Computed values

gas-phase reaction between W(CH3)6 and SiF2 yielding the insertion product W(SiF2CH3)(CH3)5 by ωB97X-D3(BJ) (ωB97X-V for some structures) → entropy of the singlet transition state relative to the separated reactants at 298 K and 1 bar -173.1 J/(mol K), ZPE contribution to ΔH‡ relative to the separated reactants on the singlet surface 3.4 kJ mol⁻¹
zincblende silicon carbide, platinum substitutional on silicon, global-minimum configuration found for each charge state by DFT-HSE06 (remark: the spin is unsure; not checked against measurements) → change in defect formation energy at -1.5% volumetric strain under hydrostatic deformation, charge state -1, Fermi level at the VBM 163 meV, change in defect formation energy at +1.5% volumetric strain under hydrostatic deformation, charge state -1, Fermi level at the VBM -158 meV, ΔE_f at -2% biaxial strain in the (001) plane, lowest-energy defect orientation, q = -1, E_F = E_VBM 189 meV, ΔE_f at +2% biaxial strain in the (001) plane, lowest-energy defect orientation, q = -1, E_F = E_VBM -440 meV, formation enthalpy change of the defect in charge state -1 with uniaxial loading along [110] to -1% strain, preferred orientation, Fermi energy at the valence-band edge 3 meV, formation enthalpy change of the defect in charge state -1 with uniaxial loading along [110] to +1% strain, preferred orientation, Fermi energy at the valence-band edge -117 meV
c-indium(III) oxide, complex of a nitrogen substitutional on oxygen and a hydrogen interstitial defect, total magnetization (μB): 1 for q = +3, 0 for q = +2, metastable minimum for q = +3 by DFT-r2SCAN (remark: it has rearranged away from the named sites; one charge is never the lowest (negative U); the pair isn't bound at some charges; one charge would lose its carrier to a band) → mass-weighted structural difference ΔQ = (Σ m_i ΔR_i²)^½ between charge states +3 and +2 3.76 amu^½ Å, max. atomic displacement, +3/+2 0.62 Å
O at an interstitial site near the interface between the MoS2 monolayer and its amorphous HfO2 overlayer, 0.1 Å into the monolayer MoS2 from interface 2, bonded to 3 Hf at charge +2, bonded to 3 Hf at charge -2 by HSE06+D3(BJ) (remark: one site in one model; a metastable level; includes a wider rearrangement of the stack; the defect moves or rebonds away from this site; this method missed its lab check) → CTL (+2/+1) referenced to the VBM of single-layer MoS2 1.12 eV, depth of the (+2/+1) trap level below the conduction band edge of monolayer MoS2 1.00 eV, defect level (+2/+1) above E_V of a-HfO2 2.02 eV, separation between the amorphous HfO2 conduction-band edge and the +2/+1 trap level, E_C − E_t 3.53 eV, CTL (+1/0) referenced to the VBM of single-layer MoS2 0.11 eV, depth of the (+1/0) trap level below the conduction band edge of monolayer MoS2 2.01 eV
monoclinic HfO2 (space group P21/c), Zr on Hf's site next to interstitial Cu, charge 0, spin 1/2, about C1 symmetry, nucleus: Cu with 3 O at 1.95 to 2.19 Å, 1 Zr at 2.55 Å and 3 Hf at 2.63 to 2.74 Å, part of the defect, 2.55 Å from the atom with the most spin by DD-PBE0 on HSE06 geometries (remark: not checked against measurements; this charge is never the stable one) → ⁶³Cu quadrupole coupling constant C_Q -42.3 MHz
amorphous indium-gallium oxide (2:1 In:Ga), In atom (bonded to 5 O and 1 H; to 6 O without the defect; 2.31 Å from the defect) at an O vacancy holding one H (charge +1; as H on metal; the missing O was bonded to 4 In; nearest metals In at 2.1 Å, In at 2.1 Å, In at 2.4 Å, In at 2.5 Å and Ga at 3.4 Å) by HSE06 on r²SCAN geometries (remark: such values missed their lab check, which had only other elements; a learned potential made the glass) → C_Q (e²qQ/h) of ¹¹⁵In 223 MHz
CH2C(CH)CH2 adspecies on the Al termination of NiAl(100) by RPBE//rev-vdW-DF2 (remark: the same calculation in rev-vdW-DF2 missed its lab check) → formation energy relative to CH4(g) and H2(g) 3.39 eV
a shorted capacitor of wurtzite Al0.67Sc0.33N (0001) on Pt(111) and under Pd(111), 8 cation planes thick, ordered alloy with zigzag chains of the rarer cation, fcc Pt and fcc Pd strained to fit the film, abrupt single-domain model, polarized toward the top interface by r²SCAN+rVV10 (remark: not checked against measurements) → out-of-plane polarization change ΔP_z from the layered hexagonal phase to the film-center structure at zero field 105.8 μC cm⁻², electric displacement at the centre of the film 105.7 μC cm⁻², out-of-plane strain ε_zz in the middle of the film (vs. bulk at the same in-plane lattice constants) -0.2 %, mean out-of-plane polar shift between the cation and anion sublattices in the bulk 0.50 Å
dissociation of adsorbed cyclo[C(CH2CH3)(SiI)CHCHCHCH] into adsorbed EtCp and adsorbed SiI on Ni/Si-terminated NiSi(010), with axes b < a < c by rev-vdW-DF2 (remark: not checked against measurements) → ΔE of reaction with adsorbates at infinite separation -0.43 eV
atomic nitrogen incorporated interstitially in tetragonal WSi2 just below its Si-terminated (112) facet, most favorable subsurface site in the 2.15–4.3 Å depth range for the most weakly adsorbed atom at a coverage of 9.7 N atoms per nm² (8 per supercell), the rest left on the surface by rev-vdW-DF2 (remark: the layer reconstructs the surface, and other reconstructions may be lower) → N height above the topmost atoms of the clean surface -4.29 Å, nearest-neighbor N–Si distance 1.83 Å, nearest-neighbor N–W distance 2.05 Å, distance from N to its nearest N neighbor in the adlayer 4.82 Å, Bader net atomic charge Q(N) -2.11 e
pristine Al(110) after an uptake of 8.9 F atoms nm⁻², recoil ejection of F from the surface, outermost F coordinated to 1 Al of the surface, kicked straight out along the normal, lateral cell area 0.90 nm², 0 K by DFT-r2SCAN → F–Al bond length to the surface before the recoil 1.64 Å, initial Bader charge of the F recoil atom -0.83 e, mean Bader charge on the bonded Al neighbors before the kick 2.53 e
the reaction MoF5* → MoF4* + F* on Si-terminated tetragonal MoSi2(112) precovered with 5.6 I per nm², 1.24 nm² cell by harmonic transition-state theory on optB88-vdW//rev-vdW-DF2 (remark: the same calculation in rev-vdW-DF2 missed its lab check on clean surfaces' barriers; the surface itself rearranges; the layer rearranges into a higher form than its reference, and a lower one may exist; the search may have missed a lower arrangement of the layer; may be too fast, as any rise to the separated fragments isn't counted; further bonds break past the saddle) → log10(k_1/s⁻¹), forward step, T = 200 °C 5.0, log10(k_1/s⁻¹), forward step, T = 300 °C 6.1, log10(k_1/s⁻¹), forward step, T = 400 °C 6.9, log10(s_r) at 300 °C, with s_r the reactive sticking coefficient without blocking by the layer -2.0
MgO (space group Fm-3m), Sc on Mg's site next to Ti on Mg's site, charge 0, spin 3/2, about C2v symmetry, nucleus: O with 5 Mg at 2.07 to 2.11 Å and 1 Ti at 2.23 Å, 2.23 Å from the atom with the most spin, mean of 2 alike by DD-PBE0 on HSE06 geometries → isotropic hyperfine interaction with the oxygen-17 nucleus 0.80 MHz, uniaxial hyperfine constant b of the oxygen-17 nucleus (A∥ = a + 2b) 0.53 MHz, ¹⁷O quadrupole coupling constant -0.19 MHz, spin density integrated over the atom's Voronoi cell 0.035 electrons
V_O near the a-Al2O3/a-In3GaZn2O8 interface, in the amorphous Al2O3, 1.3 Å away from interface 1 by DFT-r2SCAN (remark: one site in one model; one charge is only metastable; the defect moves or rebonds away from this site; a lower state of another sort isn't counted; a lower structure may be missing; the same calculation in HSE06 missed its lab check) → defect level (+2/+1) above E_V of a-In3GaZn2O8 2.96 eV, defect level (+2/0) above E_V of a-In3GaZn2O8 2.37 eV
hydroxylated monoclinic ZrO2(-111), with 4.5 bridging OH per nm², Zr atom (in C7H12NZr; bonded to H, N and 5 C, and to 2 O of the surface) of the adsorbed product of the step O-Zr(C5H5)(NMe2)2* → O-ZrH(C5H5)(NMe2)* + MeN=CH2 (earlier: ZrCp(NMe2)3 binds at O-H and loses NMe2 as HNMe2), coverage 0.75 per nm² by r²SCAN ΔSCF on r²SCAN+rVV10 geometries (remark: its lab check passed, but had no case like this; the product may have lower forms; less sure for a transition metal in a compound) → binding energy offset of the zirconium 3d5/2 photoemission peak from the substrate's own peak -0.68 eV, initial-state part of BE(Zr 3d5/2) − BE(substrate Zr 3d5/2) -0.52 eV, final-state component of the Zr 3d5/2 CLS (referenced to the substrate line) -0.16 eV
amorphous indium-gallium oxide (1:5 In:Ga), O atom (bonded to 2 In and 2 Ga; 4.00 Å from the defect) at an O vacancy holding one H (charge -1; as H on metal; the missing O was bonded to 4 Ga; nearest metals Ga at 1.4 Å, Ga at 1.8 Å, Ga at 2.3 Å, Ga at 2.5 Å and Ga at 3.3 Å) by DFT-r2SCAN (remark: such values missed their lab check; a learned potential made the glass; it may ionize in a larger cell; metals trap two of the electrons, and in HSE06 such forms are almost never as stable as charge +1) → ¹⁷O quadrupole coupling C_Q (eQV_zz/h) -1.57 MHz, asymmetry parameter of the nuclear quadrupole interaction 0.70
zincblende gallium(III) phosphide (space group F-43m), complex of a magnesium substitutional on gallium and a magnesium substitutional on gallium, charge -1, spin 1/2, about C2v symmetry, nucleus: P with 3 Ga at 2.33 to 2.35 Å and 1 Mg at 2.48 Å, 3.89 Å from the atom with the most spin, mean of 2 alike by DFT-HSE06 (remark: probably depends on the cell's size; the isotropic part lacks core polarization) → ³¹P Fermi contact hyperfine constant 45.6 MHz, anisotropic part of the ³¹P hyperfine tensor, (A∥ − a_iso)/2 37.2 MHz
otherwise H-covered Si(001)-2×1, band of the Ge-N stretch of NH2 bonded to Ge (mixed with the wag of NH2 bonded to Ge; one mode per cell) at the reacting site after the step NH3(g) → NH2* + H* (at the two atoms of one dimer (bare Ge and bare Ge)), 2.4 nm² cell by r²SCAN+rVV10 (remark: the product may have lower forms) → harmonic wavenumber 669 cm^-1, ν̃_harm with H replaced by ²H 601 cm^-1
amorphous indium-gallium oxide (1:2 In:Ga), Ga atom (bonded to 4 O; 3.52 Å from the defect) at an O vacancy holding two H (charge 0; as two H on metals; the missing O was bonded to 2 In and 1 Ga; nearest metals Ga at 1.9 Å, Ga at 2.7 Å, In at 2.9 Å, Ga at 3.2 Å and In at 3.3 Å) by HSE06 on r²SCAN geometries (remark: such values missed their lab check; a learned potential made the glass) → ⁷¹Ga NMR quadrupolar coupling parameter C_Q 16.1 MHz
amorphous gallium-zinc oxide (1:2 Ga:Zn), Zn atom (bonded to 4 O; 3.60 Å from the defect) at an O vacancy (charge +2; the missing O was bonded to 2 Ga and 1 Zn; nearest metals Zn at 2.8 Å, Ga at 2.9 Å, Ga at 3.0 Å, Zn at 3.0 Å and Ga at 3.3 Å) by DFT-r2SCAN (remark: not checked against measurements; a learned potential made the glass; includes a lasting rearrangement of the glass; without the cell's charged background, about 0.2 eV higher per unit of positive charge; with the core hole its sign may differ) → initial-state Zn 1s core-level shift (CLS) from the mean Zn binding energy in the defect-free film 0.77 eV, defect-induced initial-state shift in the Zn 1s binding energy of the same atom 0.34 eV
O/Ru(0001) at θ = 1/4 ML, hcp hollow sites, (2×2), band of the symmetric Ru-O stretch of O bonded to three Ru and Ti (the higher in wavenumber of 2 such; one mode per cell) at the reacting site after the step TiCl4 → TiCl3* + Cl*, slab model with a cell area of 1.0 nm² by rev-vdW-DF2 (remark: the product may have lower forms) → average length of the stretching bonds 2.194 Å
bare, siloxane-bridged (0001) surface of α-quartz SiO2, reaction H2 → H* + H* (dissociative adsorption), computational cell spanning 1.44 nm^2 by r²SCAN+rVV10 → ZPE(TS) − ZPE(adsorbed reactants) 0.21 eV, vibrational zero-point contribution to the saddle-point energy relative to the reactants at infinite separation 0.23 eV, ZPE correction to the pre-reaction adsorption energy 0.02 eV
a-In–Ga–Zn–O with cation ratio In:Ga:Zn = 2:3:1, O atom (neighbours In at 2.08 Å (which has 5 O), Ga at 2.11 Å (5 O), In at 2.14 Å (5 O), Zn at 2.14 Å (4 O); 2.79 Å from the defect) at an O vacancy (charge +2; the missing O was bonded to 1 In, 1 Ga and 1 Zn; nearest metals Zn at 2.3 Å, In at 2.4 Å, Ga at 2.6 Å, In at 3.0 Å and In at 3.2 Å) by LAK on r²SCAN geometries (remark: such values missed their lab check; a learned potential made the glass; includes a lasting rearrangement of the glass) → ¹⁷O quadrupole coupling C_Q (eQV_zz/h) 2.04 MHz, asymmetry parameter of the nuclear quadrupole interaction 0.73
clean In0.5Ga0.5As(110) slab, etch step (*AsH)(*Br)2GaBr → the surface without it + GaBr3(g) (GaBr3 leaving; once the site has reacted with 3 HBr), in-plane supercell area: 1.46 nm2 by ωB97M-V//r²SCAN+rVV10 (remark: not checked against measurements; the alloy is an ordered stand-in) → energy of reaction with the products at infinite separation 1.67 eV